r2SCAN+rVV10 run on unsupported 12-cation-layer Hf0.5Zr0.5O2 (110) slab cleaved from the tetragonal P42/nmc phase, indices defined for lattice constants 3.6, 3.6, 5.2 Å, hafnium and zirconium occupying alternate planes, nothing adsorbed (remark: not checked against measurements; it may have no barrier to the lower form; only metastable; the k-mesh can miss a band edge) finished: EA (bulk band edge, mean of both faces) = 3.15 eV